Simulation summary

When an In atom (bonded to 5 O; 1.90 Å from the defect) at an O vacancy (charge +2; the missing O was bonded to 2 In and 1 Zn; nearest metals In at 1.9 Å, In at 2.3 Å, Zn at 2.4 Å, Ga at 3.4 Å and Ga at 3.5 Å) in glassy InGaZnO4 is calculated with r²SCAN (remark: not checked against measurements; a learned potential made the glass; includes a lasting rearrangement of the glass; without the cell's charged background, about 0.2 eV higher per unit of positive charge; with the core hole its sign may differ), the initial-state In 1s core-level binding energy shift relative to the In average in the defect-free film is 0.35 eV and the In 1s binding energy shift in the initial-state approximation, relative to the same atom without the defect is 0.49 eV.